{"formula": "clean (111) surface of copper", "case": "reaction TiBr4 → TiBr3* + Br* at a full inhibitor layer of aniline (bound by aniline → C6H6N* + ½ H2; 5.4 per nm²), 1.48 nm² cell", "xc": "rev-vdW-DF2//r2SCAN+rVV10", "remark": "not checked against measurements; a surface atom is drawn up, over an unknown barrier; the inhibitors move aside, over an unknown barrier; the top may be a constrained point on the way into the layer; the top of the way in, as none of the reaction's own was located", "transition-state energy relative to the separated reactants [eV]": 2.63, "ΔE‡ shift of the TS level by the inhibitor (inhibited − uninhibited, best site on each) [eV]": 3.81}
{"formula": "clean (0001) surface of ruthenium", "case": "reaction [C3H4F3S]* + Ru(EtCp)2 → EtCp* + [C3H4F3S]Ru(EtCp) (Ru(EtCp)2 = bis(ethylcyclopentadienyl)ruthenium) at a full inhibitor layer of CF3C2H4SH (bound by CF3C2H4SH → C3H4SF3* + ½ H2; 5.7 per nm²), 1.57 nm² cell, gas at 10 Pa", "xc": "transition-state theory on r2SCAN+rVV10", "remark": "not checked against measurements; an inhibitor lifts off the surface, over an unknown barrier; from a constrained structure, not a true saddle; includes a rearrangement of the surface; its electronic state is in doubt; the top may be a constrained point on the way into the layer; with estimated vibrations", "lg(A/s⁻¹) for the forward reaction of the adsorbed reactant, T = 250 °C": 12.8, "log10 of the forward rate constant from the adsorbed state (s⁻¹) at 250 °C": -53.2}
{"formula": "amorphous SiO2 with 4.1 OH per nm²", "case": "MoCl5 adsorbed on a full inhibitor layer of benzoic acid (bound by PhCOOH + OH* → C7H5O2* + H2O; 3.4 per nm²), less one molecule per cell,, 1.45 nm² cell", "xc": "transition-state theory on optB88-vdW//r2SCAN+rVV10", "remark": "not checked against measurements; one patch of a glass that a learned potential made; the slab has a lower form; with estimated vibrations", "Arrhenius parameter Ea of molecular desorption at 400 °C [eV]": 1.47, "base-10 logarithm of the rate constant for desorption of the intact molecule in s⁻¹ at 250 °C": 4.3, "base-10 logarithm of the rate constant for desorption of the intact molecule in s⁻¹ at 400 °C": 7.5, "base-10 logarithm of the rate constant for desorption of the intact molecule in s⁻¹ at 550 °C": 9.4}
{"formula": "NH2/NH-terminated amorphous Si3N4 (4.3 NH2/nm², 4.3 NH/nm²)", "case": "reaction N-H* + Ru(tmm)(CO)3 → N-Ru(CO)3(tmm·H)* (Ru(tmm)(CO)3 = tricarbonyl(trimethylenemethane)ruthenium) at a full inhibitor layer of phenol (bound by phenol → C6H5O* + H*; 1.7 per nm²), less one molecule per cell,, 1.16 nm² cell", "xc": "HSE06-D3(BJ)//r2SCAN+rVV10", "remark": "not checked against measurements; its edge-sharing tetrahedra may be unusually reactive; one patch of a glass that a learned potential made; the slab has a lower form", "reaction energy to the adsorbed products, relative to the separated reactants [eV]": -0.41}
{"formula": "clean (110) surface of tungsten", "case": "reaction Mo(C6H6)2 → C12H11Mo* + H* (by C-H scission) at a full inhibitor layer of butanethiol (bound by BuSH → C4H9S* + ½ H2; 6.1 per nm²), 1.48 nm² cell", "xc": "r2SCAN+rVV10", "remark": "not checked against measurements; a structure isn't fully relaxed; from a constrained structure, not a true saddle; the inhibitors move aside, over an unknown barrier", "transition-state energy relative to the separated reactants [eV]": 6.13, "ΔE‡ shift of the TS level by the inhibitor (inhibited − uninhibited, best site on each) [eV]": 9.97}
{"formula": "bare (100) face of TiN", "case": "reaction [C8H17O3P]H* + MoO2Cl2 → [C8H17O3P]MoOCl2(OH)* at a full inhibitor layer of octylphosphonic acid (bound by OctPO3H2 → PC8H18O3* + ½ H2; 5.0 per nm²), 1.78 nm² cell", "xc": "r2SCAN+rVV10", "min of the two reacting H-O distances at the TS [Å]": 1.11, "reacting H-O distance at the transition state (longer of two) [Å]": 1.39, "TS bond length of the reacting Mo–O pair [Å]": 2.17}
{"formula": "amorphous HfO2 with 6.7×10¹⁴ OH/cm²", "case": "reaction C11H19O2* + H2O → Hthd + OH* at a full inhibitor layer of 2,2,6,6-tetramethyl-3,5-heptanedione (enol) (bound by Hthd + OH* → C11H19O2* + H2O; 1.7 per nm²), 1.19 nm² cell", "xc": "optB88-vdW//r2SCAN+rVV10", "remark": "r2SCAN+rVV10 missed its lab check on layers' densities and losses; one patch of a glass that a learned potential made", "reaction energy to the adsorbed products, relative to the separated reactants [eV]": 0.69, "reaction energy to the fully separated products, referenced to the separated reactants [eV]": 1.38, "product desorption energy [eV]": 0.69}
{"formula": "(110)-oriented silicon terminated with one hydrogen per topmost surface atom", "case": "tetrakis(ethylmethylamido)hafnium adsorbed, 1.25 nm² cell", "xc": "rev-vdW-DF2//r2SCAN+rVV10", "remark": "not checked against measurements; crowded by its periodic images", "ΔE_ads for the molecularly adsorbed state (negative = stable) [eV]": -0.73}
{"formula": "Mo native oxide, modeled as a-MoO3 with 4.1 OH/nm²", "case": "reaction [C2H3O2]* + MoO2Cl2 → Cl* + [C2H3O2]MoO2Cl* at a full inhibitor layer of acetic acid (bound by AcOH + OH* → C2H3O2* + H2O; 4.1 per nm²), less one molecule per cell,, 1.46 nm² cell, gas at 10 Pa", "xc": "transition-state theory on r2SCAN+rVV10", "remark": "not checked against measurements; a structure isn't fully relaxed; from a constrained structure, not a true saddle; one patch of a glass that a learned potential made; the reference layer relaxed to a lower form; with estimated vibrations", "lg(A/s⁻¹) for the forward reaction of the adsorbed reactant, T = 400 °C": 13.2, "log10 of the forward rate constant from the adsorbed state (s⁻¹) at 400 °C": 8.0}
{"formula": "pristine amorphous Al2O3", "case": "reaction Ru(tmm)(CO)3 → RuC7H6O3* (in which its C bonds to the surface's O; Ru(tmm)(CO)3 = tricarbonyl(trimethylenemethane)ruthenium), 1.11 nm² cell, gas at 10 Pa", "xc": "transition-state theory on ωB97M-V//r2SCAN+rVV10", "remark": "r2SCAN+rVV10 missed its lab check on sticking probabilities; one patch of a glass that a learned potential made; the adsorbed molecule has a nearly broken bond; the product can fall back, so it assumes a further step that takes 1 s; with estimated vibrations", "log10 of the net rate per site in s⁻¹ at 150 °C, ignoring competing reactions": -1.8, "log10 of the net rate per site in s⁻¹ at 250 °C, ignoring competing reactions": -3.3, "log10 of the net rate per site in s⁻¹ at 350 °C, ignoring competing reactions": -5.1, "log10 of the net rate per site in s⁻¹ at 450 °C, ignoring competing reactions": -6.4}
{"formula": "Si0.5Ge0.5(100)-(2×1) with the dangling bond of each dimer atom saturated by one H", "case": "reaction Si-H* + Si3H8 → Si-SiH(SiH3)2* + H2, 1.22 nm² cell, gas at 10 Pa", "xc": "transition-state theory on ωB97M-V//r2SCAN+rVV10", "remark": "r2SCAN+rVV10 missed its lab check on sticking probabilities; one random arrangement of the alloy; with estimated vibrations", "log10 of the forward rate constant from the adsorbed state (s⁻¹) at 250 °C": -10.8}
{"formula": "clean (110) surface of molybdenum", "case": "inhibitor layer of iodoethane (bound by EtI → C2H5* + I*), 1.54 nm² cell", "xc": "rev-vdW-DF2//r2SCAN+rVV10", "remark": "r2SCAN+rVV10 missed its lab check on layers' densities and losses", "coverage at saturation, defined by site exhaustion or by further molecules gaining over 1.8 eV less than the first [molecules per nm²]": 2.6}
{"formula": "OH-terminated 4H-SiC(0001) (one OH per surface Si atom)", "case": "(1-ethyl-1,4-cyclohexadiene)(ethylbenzene)ruthenium adsorbed, 0.98 nm² cell", "xc": "r2SCAN+rVV10", "remark": "crowded by its periodic images; on the hexagonally stacked one of this polytype's two terraces", "change in the surface-normal dipole moment per cell on adsorption, positive if its positive end is on the vacuum side [e Å]": 0.00, "ZPE correction to E_ads [eV]": 0.02, "entropy change upon adsorption within the harmonic approximation, T = 250 °C, p = 1 bar [J/(mol K)]": -195}